[r2SCAN] ordered In0.25Al0.75As (space group P-43m), Ba on the Al site (Ba_Al), an ordered alloy: Bader charge of the Ba atom (defect charge -1) = 1.30 e
[r2SCAN] argutite (germanium dioxide), Ba on the Ge site (Ba_Ge): Bader charge of the Ba atom (defect charge 0) = 1.84 e, Bader charge of the Ba atom (defect charge -1) = 1.64 e, Bader charge of the Ba atom (defect charge -2) = 1.51 e